Task: estimate the r2SCAN result for L10 CuNi [P4/mmm] (T = 600 K).
Answer: size of cubic forces relative to harmonic forces in per cent for classical thermal motion 24, percentage of the inverse lifetime of heat-carrying phonons due to four-phonon collisions 22 and Wigner coherence term as a percentage of total κ_L 2

Q: What does r²SCAN + spin-orbit coupling give for electrons in Pt5TlAs [P4/mmm] (remark: The undoped crystal's own electrons and holes change the coefficient by 10 μV/K or more up to 10²¹ per cm³ at 300 K, up to 10²¹ at 600 K and up to 10²¹ at 900 K, and the second set's often at heavier doping and lower temperature too. Those values hang on the overlap, and on giving electrons and holes the same relaxation time. r2SCAN can close a real gap. HSE06 gives these bands no gap)?
A: The thermopower at 900 K for a doping level of 1e+18 cm⁻³ is -8 μV K⁻¹, the thermopower at 900 K for a doping level of 1e+19 cm⁻³ is -8 μV K⁻¹, the thermopower at 900 K for a doping level of 1e+20 cm⁻³ is -9 μV K⁻¹ and the thermopower at 900 K for a doping level of 1e+21 cm⁻³ is -21 μV K⁻¹.

Q: What does r²SCAN and HSE06 give for Nd3MnAlS7 [P63]?
A: The ε_s is 16.

Q: What does r2SCAN give for double perovskite TiZnLa₂O₆ (T = 300 K)?
A: The lattice thermal conductivity κ_L of an individual 100 nm crystallite along the a axis is 2.5 W m⁻¹ K⁻¹, the κ_L along b in a single 100 nm grain is 2.0 W m⁻¹ K⁻¹ and the lattice thermal conductivity along the c axis within a single 100 nm grain is 2.5 W m⁻¹ K⁻¹.